First-principles data

Formula & Space group & Case & Functional & Remark & Result & experiment \\
\hline
PdPtGe₂ & P2₁/m, #11 & -1.5% uniaxial strain along [010] & PET-OMat-S (machine-learned potential) & - & mean atomic volume 16.7 A^3/atom & - \\
zinc silicate-II & - & -3% biaxial strain in the (001) plane, other dimensions held & PBEsol & - & theoretical band gap Eg 2.97 eV & unstrained Zn2SiO4 (willemite, R-3): band gap = 5.4 eV \\
vacancy-ordered double perovskite cesium tellurium chloride & - & +1% biaxial strain in the (001) plane & LDA & doubtful & hole effective mass mh* harmonically averaged over directions 2.625 m0 & - \\
CuInGeS4 & I-4 & +2.4% biaxial strain in the (001) plane & LDA & - & mean atomic volume 21.3 A^3/atom & - \\
TaNbO5 & Pmc21 & - & B3LYP & - & theoretical Eg^dir 4.340 eV & - \\
NiPt₂Fe & P4/mmm, #123 & +1.5% shear strain between [100] and [001] & revPBE & - & magnetic moment 1.20 μ_B/atom & - \\
Ti4MoN5 & P-6m2 & - & PBEsol & - & electronic DOS in a window of about ±0.2 eV centered on the Fermi energy 0.748 states/eV per atom & - \\
ordered PbZr₀.₅Ti₀.₅O₃ & P4/mmm, #123 & - & PBEsol & doubtful & effective mass of electrons 0.27 m0 & - \\
Nb₃Hf₃C₅ & Cm, #8 & -1% biaxial strain in the (100) plane & PBE & - & largest Nb–ligand distance in the first coordination shell 2.310 angstrom; strain along the (100) plane normal 0.664 % & - \\
Au₄O₃S₃ & C2, #5 & +3% biaxial strain in the (001) plane, other dimensions held & vdW-DF-C09 & doubtful: the gap is so narrow that the bands may be crossed or inverted & theoretical band gap Eg 0.12 eV & - \\
ScBiAu₂O₄ & P3̄m1, #164 & +1.5% biaxial strain in the (0001) plane, other dimensions held & PBEsol & - & theoretical band gap Eg 1.05 eV & - \\
Ni₃PtGe₂Si₂ & Pm, #6 & +2% uniaxial strain along [001] & PBEsol & - & a-axis lattice constant 5.298 angstrom; b-axis length 3.429 angstrom; cell length c 5.900 angstrom; density ρ 8.872 g/cm³; mean nearest-neighbour distance 2.329 angstrom; shortest Ni–X distance (X in the first shell) 2.295 angstrom & - \\
Hg₃S₂Se & P3m1, #156 & at 3 GPa & PET-OMat-S (machine-learned potential) & - & mean atomic volume 26.7 A^3/atom & - \\
NbFeCa₂O₆ & Pmm2, #25 & - & WC & - & magnetic moment 0.38 μ_B/atom & - \\
α-GeTe & R3m & -1% biaxial strain in the (11-20) plane & SevenNet-0 (machine-learned potential) & - & strain energy 1.002 meV per atom; average in-plane stress (σxx + σyy)/2 (tensile > 0) -0.582 GPa & - \\
NiCoGeSi & Pmm2, #25 & -2% biaxial strain in the (100) plane & rev-vdW-DF2 & doubtful: it relaxed to a cell whose proportions differ from the given one's by over 8% & electronic DOS in a window of about ±0.2 eV centered on the Fermi energy 0.596 states/eV per atom; ⟨vF⟩ 2.925 10⁵ m/s; strain energy 5.257 meV per atom; average in-plane stress (σxx + σyy)/2 (tensile > 0) -3.358 GPa & - \\
PtPdSi & Amm2 & -0.8% biaxial strain in the (001) plane & PBEsol & - & a-axis lattice constant 3.526 angstrom; b-axis length 10.97 angstrom; cell length c 6.553 angstrom; density ρ 12.95 g/cm³; mean nearest-neighbour distance 2.435 angstrom; shortest Pd–X distance (X in the first shell) 2.379 angstrom & - \\
MoTa₃Si₄ & Pm, #6 & - & PET-OMat-S (machine-learned potential) & - & mean atomic volume 15.2 A^3/atom & - \\
Cr2O3 & R-3c & +2% biaxial strain in the (10-10) plane, other dimensions held & PBEsol & - & magnetic moment 0.00 μ_B/atom & - \\
CoIrGe & P6₃/mmc, #194 & at 12 GPa & PBEsol & - & mean atomic volume 12.1 A^3/atom & - \\
Ni₂CoSi₆ & Immm, #71 & +0.75% biaxial strain in the (001) plane & PBEsol & - & N(EF) 0.148 states/eV per atom; strain energy 1.377 meV per atom; average in-plane stress (σxx + σyy)/2 (tensile > 0) 2.362 GPa & - \\
Nb₅TaTiN₇ & I4mm, #107 & - & r2SCAN+rVV10 & - & mean atomic volume 10.7 A^3/atom & - \\
VCd₂Li₃O₆ & C2/m, #12 & - & PBE+U & - & enthalpy of formation -1.96 eV/atom & - \\
HfMoN2 & P-3m1 & - & PBEsol & - & mean atomic volume 10.5 A^3/atom & - \\
lanthanum lutetium oxide & P3m1, #156 & -0.8% uniaxial strain along [0001] & r2SCAN & - & theoretical band gap Eg 4.52 eV & unstrained LaLuO3 (perovskite, Pnma): optical gap = 5.6 eV \\
ordered Ta₀.₅Nb₀.₅Ir & P4/mmm, #123 & +1.6% biaxial strain in the (001) plane, other dimensions held & PBEsol & without LO-TO splitting & highest Γ-point phonon frequency 215 cm^-1 & - \\
Ta2NbP3 & P-62c & - & PBEsol & without LO-TO splitting & highest Γ-point phonon frequency 418 cm^-1 & - \\
ordered Ge₁.₅Si₁.₅N₄ & R3, #146 & - & PBEsol & doubtful & hole effective mass mh* harmonically averaged over directions 1.458 m0 & - \\
rock-salt tantalum carbide & - & - & PBEsol & - & K0 345 GPa & bulk modulus = 330 GPa \\
gallium nitride & Fmm2, #42 & at 1.5 GPa & PBE & - & theoretical Eg^dir 1.615 eV & GaN (wurtzite, P63mc) at ambient pressure: band gap = 3.44 eV (300 K) \\
Al₂Ta₃Ti₃C₄ & P3̄m1, #164 & +1.6% biaxial strain in the (11-20) plane, other dimensions held & PBE & - & electronic DOS in a window of about ±0.4 eV centered on the Fermi energy 0.304 states/eV per atom; strain energy 8.342 meV per atom; average in-plane stress (σxx + σyy)/2 (tensile > 0) 6.760 GPa & - \\
GaIn₂BiO₆ & R3, #146 & - & PBEsol & - & effective mass of electrons 0.53 m0 & - \\